With HSE, we obtain for Bi2 In2 O3 S3 (P1, no. 1) a theoretical bandgap energy of 2.12 eV.

Calculations on TiAl3-type TaPd₃ with v2-sregTM yield a density of electronic states g(E) within roughly 0.2 eV on either side of the Fermi level of 0.359 states/eV per atom and a mean magnitude of the group velocity on the Fermi surface of 5.307 10⁵ m/s.

Calculations on Pt3 Ti2 (C2/m, no. 12) with DFT-LDA yield a density of electronic states g(E) within roughly 0.2 eV on either side of the Fermi level of 0.855 states/eV per atom.

Calculations on MoS3 (Imma) (-1% biaxial strain in the (001) plane) with r²SCAN yield a longest Mo bond length in the first coordination shell of 2.394 Å and a (001) out-of-plane strain of 1.377 %.